RPBE//rev-vdW-DF2 gives the reaction Rh(EtCp)(chd)* + O* → Rh(cyclo[CH2CHCHCHCHCH])(EtCp)* + OH* on Rh(100) (chd: 1,3-cyclohexadiene) (remark: this method puts whole depositions too far uphill; an adsorbate's ring lies on the surface, and has nearly left its metal) a reaction energy with each species adsorbed separately of -2.17 eV.

RPBE//rev-vdW-DF2 predicts that EtCp–SiI bond breaking, cyclo[C(CH₂CH₃)(SiI)CHCHCHCH]* → (EtCp)* + SiI*, on Ni/Si-terminated NiSi (010) (lattice parameters b < a < c) (remark: not checked against measurements) has a reaction energy with each species adsorbed separately of -0.65 eV.

r2SCAN+rVV10 gives the reaction Si-C + CH3OH → Si-OCH3 + H-C of one molecule with one Si-C bond in OSG (SiCOH) with a Si-CH₂-Si to Si-O-Si ratio of 1:3 (Si₃₂C₁₆O₄₈H₃₂ cell) (scission of a representative 1.85 Å bond, with 2 O and 2 C around the attacked silicon and 2 H and 2 Si around the leaving carbon, whose other bonds lie 109°, 109° and 110° from it) (remark: this method missed its lab check on reaction energies; the glass is a bond-switching model) a product-state energy with the free molecule plus empty glass as the zero of energy (negative = more stable) of 0.05 eV.

r2SCAN+rVV10//rev-vdW-DF2 gives the elementary step Si₃H₈* → SiH₃SiH₂* + SiH₃* on the Si-terminated tetragonal WSi₂(112) slab bearing 4.8 CH₃ species per nm² (lateral cell area: 1.24 nm²) (remark: not checked against measurements; the layer rearranges into a higher form than its reference, and a lower one may exist) a reaction energy with each species adsorbed separately of 0.38 eV.

HSE06-D3(BJ)//r2SCAN+rVV10 gives the reaction SiH3* + H* → SiH2* + H2(g) (elimination from an adsorbed fragment; the group's H leaves with the other site's H) at two bonded surface atoms (In-H and N-SiH3) on otherwise uncovered (101̄0) surface of InN (lateral cell area of 1.61 nm²) (remark: not checked against measurements) a net reaction energy to the desorbed, separated products of 2.24 eV, a ΔE(ads. products), pre-desorption reaction energy of 2.02 eV and an energy cost of desorbing the gaseous product from the surface of 0.22 eV.

HSE06-D3(BJ)//r2SCAN+rVV10 predicts that the reaction H* + Br* → HBr(g) (recombinative desorption) at the two atoms of one dimer (Ge-H and Sn-Br) on otherwise H-terminated Ge(001)-(2×1) (lateral cell area of 2.56 nm²) (remark: not checked against measurements) has a net reaction energy to the desorbed, separated products of 2.17 eV, a ΔE(ads. products), pre-desorption reaction energy of 1.82 eV and an energy cost of desorbing the gaseous product from the surface of 0.35 eV.

r2SCAN+rVV10//rev-vdW-DF2 gives the reaction Al(CH3)3F* → Al(CH3)2F* + CH3* on Al/Ru-terminated RuAl(110) (remark: this method puts whole depositions too far uphill; a bond is so stretched that an adsorbate may be little more than its pieces; the slab's lower magnetic state isn't used) a reaction energy with each species adsorbed separately of -1.14 eV.

RPBE//rev-vdW-DF2 predicts that the reaction Hf(NH3)CpCl* → Hf(NH3)(Cp)* + Cl* on Hf/N-terminated HfN(100) (remark: this method puts whole depositions too far uphill) has a reaction energy with each species adsorbed separately of 0.11 eV.

rev-vdW-DF2 gives the reaction ZrCp2Cl2* + H* → ZrCpCl2* + CpH* on Si-terminated ZrSi2(021) (axes c < a < b) (remark: this method puts whole depositions too far uphill) a reaction energy with each species adsorbed separately of -0.89 eV.

optB88-vdW//rev-vdW-DF2 gives the elementary step HCHO* → CH₂* + O* at the Si/Ti-terminated (0001) surface of Ti₅Si₃ (remark: not checked against measurements; the program warned about an electronic state; an adsorbed atom has sunk below the surface) a reaction energy with each species adsorbed separately of -2.72 eV.

r2SCAN+rVV10//rev-vdW-DF2 gives Al(CH₂CHCH₂)(C₂H₅)* → Al(C₂H₅)* + CH₂CHCH₂* on Al-terminated NiAl(100) (remark: this method puts whole depositions too far uphill) a reaction energy with each species adsorbed separately of -0.68 eV.

optB88-vdW//rev-vdW-DF2 predicts that Si₃H₈* dissociation to SiH₃SiHSiH₃* and H* on Mo/Si-terminated t-MoSi₂(110) (remark: not checked against measurements; an adsorbate has partly split) has a reaction energy with each species adsorbed separately of -0.14 eV.

RPBE//r2SCAN+rVV10 gives the etch step (*Ge)(*GeF)2GeF + HCl(g) → (*Ge)(*GeF)GeClF + *GeHF (HCl breaking the Ge-Ge chain bond) on Ge(110) surface with each topmost Ge atom bonded to one F atom (1.36 nm² slab model) (remark: not checked against measurements; other bonds change too) a reaction energy E_rxn of product formation at the best site located, referenced to infinitely separated reactants of 1.33 eV.

optB88-vdW//rev-vdW-DF2 gives the conversion of adsorbed Ir(CH₂CHCH₂)(CO)₃ and adsorbed hydrogen into adsorbed Ir(CO)₃ and adsorbed CH₃CHCH₂ on Ir(100) (remark: this method puts whole depositions too far uphill) a reaction energy with each species adsorbed separately of -0.01 eV.

RPBE//rev-vdW-DF2 gives the reaction Ti(CH3CH(CH3)O)4* → Ti(CH3CH(CH2)O)(CH3CH(CH3)O)3* + H* on Si/Ti-terminated C54-TiSi2(131) (axes a < b < c) (remark: this method puts whole depositions too far uphill) a reaction energy with each species adsorbed separately of 0.59 eV.

rev-vdW-DF2//r2SCAN+rVV10 gives the ligand transfer F* + SiF2Cl2 → Cl* + SiF3Cl, which hands Cl to a top La atom (originally bonded to 9 F) on LaF₃ (0001) (A = 1.33 nm² per surface cell) (remark: not checked against measurements; other bonds change too) a ΔE_rxn (separated reactants → separated products) of -0.61 eV, a reaction energy from the separated reactants to the adsorbed products, before desorption of -0.97 eV and a desorption energy of the gaseous reaction product of 0.36 eV.

optB88-vdW//rev-vdW-DF2 predicts that Al(acac)(CH₃)₂* = Al(CH₃)₂* + acac* over Cu(111) (acac: acetylacetonate) (remark: this method puts whole depositions too far uphill) has a reaction energy with each species adsorbed separately of 1.61 eV.

rev-vdW-DF2//r2SCAN+rVV10 gives the ligand transfer F* + SiCl2(CH3)2 → Cl* + SiFCl(CH3)2, which hands Cl to the added Zn atom (originally bonded to 5 F) on ZnF₂(110) with one added ZnF₂ unit (A = 1.65 nm² per surface cell) (remark: not checked against measurements; the product has a lower form) a ΔE_rxn (separated reactants → separated products) of -0.64 eV and a desorption energy of the gaseous reaction product of 1.01 eV.

optB88-vdW//rev-vdW-DF2 gives the reaction SiH3I* → SiH2I* + H* on Co/Si-terminated CoSi2(110) (remark: not checked against measurements) a reaction energy with each species adsorbed separately of -0.12 eV.

r2SCAN+rVV10 gives the reaction N-Ta(NtBu)(NEt2)2* + H → N-Ta(NtBu)(NEt2)(NEtCHMe)* + H2 (hydrogen abstraction by a radical; following N-H* + Ta(NtBu)(NEt2)3 → N-Ta(NtBu)(NEt2)2* + HNEt2; the grafted Ta is bonded to one N of the surface) on θ-TaN(0001), with a full layer of NH in the places of the next N (lateral cell area of 0.89 nm²) (remark: not checked against measurements; a structure isn't fully relaxed; its electronic state is in doubt) a ΔE_rxn from the separated reactants to the separated products of -0.85 eV, a reaction energy from separated reactants to separated products, best site found of -2.11 eV and a reaction energy from separated reactants to adsorbed products, before desorption of -0.90 eV.

r2SCAN+rVV10//rev-vdW-DF2 predicts that the dissociation of adsorbed Al(N(CH₃)₂)Cl into adsorbed AlCl and N(CH₃)₂ on Al-terminated Ni₂Al₃(101̄1) (remark: this method puts whole depositions too far uphill) has a reaction energy with each species adsorbed separately of -0.10 eV.

HSE06-D3(BJ)//r2SCAN+rVV10 with a ωB97M-V cluster correction gives the etch step (*Si)(*SiH)SiH2 → the surface without it + SiH2(g) (SiH2 leaving; once the site has reacted with 1 H2) on Si(110) surface with each topmost Si atom bonded to one H atom (1.25 nm² slab model) (remark: r2SCAN+rVV10 missed its lab check on desorption) a rxn energy (to sep. products) of 3.24 eV.

optB88-vdW//rev-vdW-DF2 predicts that the reaction Al(MeCp)Cl2* → Al(MeCp)Cl* + Cl* on Al-terminated D023-ZrAl3(110) (remark: this method puts whole depositions too far uphill) has a reaction energy with each species adsorbed separately of 0.02 eV.

rev-vdW-DF2 predicts that the reaction HfCpCl3* → Hf(cyclo[CCHCHCHCH])Cl3* + H* on Si-terminated HfSi(210) (axes b < c < a) (remark: this method puts whole depositions too far uphill; an adsorbate's ring lies on the surface, and has nearly left its metal) has a reaction energy with each species adsorbed separately of 0.04 eV.